* monoclinic O2Zr, C–vacancy defect pair (C_O–Vac_O), charge -1, spin 1/2, on the O site with 4 Zr at a mean 2.21 Å and the O site with 3 Zr at a mean 2.09 Å, about C1 symmetry, nucleus: Zr with 6 O at 2.10 to 2.30 Å and 1 C at 2.19 Å, 6.19 Å from the atom with the most spin: PBEsol on HSE06 geometries (remark: hardly checked against measurements for such a metal; much of the isotropic part may be the PAW potential's error; the isotropic part is numerically unsure by about 3 MHz; the orbital term is left out, and may be large; the isotropic part lacks core polarization) ⁹¹Zr isotropic hyperfine coupling constant -13.1 MHz
* HfO4Zr in Pc, C atom occupying an O lattice site, polar orthorhombic phase, Hf and Zr in alternate (001) planes, charge +3, spin 1/2, on the O site with 2 Hf and 2 Zr at a mean 2.19 Å, about C1 symmetry, nucleus: Zr with 6 O at 2.06 to 2.19 Å and 1 C at 2.32 Å, 2.32 Å from the atom with the most spin: PBEsol on HSE06 geometries (remark: the isotropic part is numerically unsure by about 3 MHz; the isotropic part lacks core polarization) ⁹¹Zr isotropic hyperfine coupling constant -1.96 MHz